At the r2SCAN+rVV10 shifted to the HSE06 gap level, RbAgOsBr6 in C2 shows a refractive index at 589 nm of 1.50 and a linear absorption coefficient (direct transitions, 589 nm) of 21 per μm.

According to r2SCAN+rVV10 shifted to the HSE06 gap, CsIBr2 in R-3m has an Abbe number of 13.

At the B3LYP level, rock-salt niobium monocarbide shows a net magnetic moment μ of 0.00 Bohr magnetons per atom.

At the r2SCAN with HSE06 band edges level, interstitial H in K2GeF6 in P-3m1 (in the growth that favours it most) shows a formation energy ΔE_f with the Fermi level at the center of the bandgap of 0.85 eV.